Computed values

When RbLi2BrCl2 in Immm (-1.6% strain applied along the [010] axis) is calculated with hybrid DFT (HSE06), the computed minimum direct band gap is 6.173 eV.
When Co2HfGe2 in I4/mmm is calculated with MS0, the average volume per atom is 13.8 Å³ per atom.
When Co2AlGa2 in P-3m1 (lattice parameters set to Co2AlSi2 values) is calculated with PBEsol+DMFT, the computed band gap is 0.00 eV.
When Ni7Pt2 in P-31m is calculated with DFT (LDA), the magnetic moment is 0.54 μ_B/atom.